First-principles data

Compound, Symmetry, Theory, K0 [GPa]
Ir3Pt4Cu, "P4/mmm, tetragonal", HSE06, 283